harmonic transition-state theory on RPBE//rev-vdW-DF2 gives the reaction Ni(Cp)* → Ni(cyclo[CCHCHCHCH])* + H* on Si-terminated NiSi2(111) precovered with 15.6 Ni per nm² (supercell area of 1.15 nm²) a log10 k_fwd (s⁻¹) at 200 °C of 0.0, a log10 k_fwd (s⁻¹) at 300 °C of 2.2, a log10 k_fwd (s⁻¹) at 400 °C of 3.7 and a log10 of the reverse rate constant in s⁻¹ at 300 °C, per site at unit coverages of 11.5.

ωB97M-V//ωB97X-D3(BJ) gives the gas-phase reaction of Pt(PF₃)₃ with CH₄ giving the oxidative-addition product PtH(CH₃)(PF₃)₃ (remark: this method missed its lab check on activation energies) a ΔH‡(298 K) relative to separated reactants on the singlet surface of 126.0 kJ mol⁻¹.

HISS gives a V_O–2H complex near the o-Hf₀.₅Zr₀.₅O₂(100)/a-SiO₂ interface (5.7 Å deep in a-SiO₂, measured from interface 1) (remark: one site in one model; one charge is only metastable; the passivant doesn't stay bonded at the defect; includes a wider rearrangement of the stack; the same calculation in HSE06 missed its lab check) a thermodynamic transition level (+3/+2) with respect to the valence band maximum of orthorhombic Hf₀.₅Zr₀.₅O₂ of -0.09 eV.

HISS predicts that H interstitial in amorphous In-Mg-O (In:Mg = 5:1) (remark: a learned potential made the glass; not checked against measurements) has a standard deviation σ of the site-resolved (+1/-1) charge-state transition levels (hydride centers only at charge -1) of 0.22 eV.